Computed values

r2SCAN+SOC run on BaSrSi (110) (space group F-43m), d_slab = 10.9 Å finished: electron affinity = 2.3 eV
BEEF-vdW run on ordered Mg₀.₂Cd₀.₈Se (100) (space group I-4), d_slab = 19.1 Å finished: electron affinity = 5.2 eV
r2SCAN meta-GGA run on SiTe, two-dimensional structure finished: electron affinity = 3.9 eV
r2SCAN meta-GGA run on Cs₂AsF₅ (100) (space group I4mm), d_slab = 9.9 Å finished: electron affinity = 1.2 eV
HSE06 hybrid DFT run on Ca₂ZrO₄ (010) (space group Pbam), d_slab = 19.6 Å finished: electron affinity = 1.1 eV
r2SCAN meta-GGA run on Bi2STeI2, sheet (remark: doubtful) finished: electron affinity = 4.7 eV
HSE06 hybrid DFT run on K₂SnBr₄ (100) (space group C2/m), d_slab = 18.6 Å finished: electron affinity = 2.4 eV
AM05 run on ScSbSe₂Te, point defect S_Te (next to 3 Sb) in a sheet, 1 in every 6 substituted (remark: doubtful) finished: electron affinity = 3.9 eV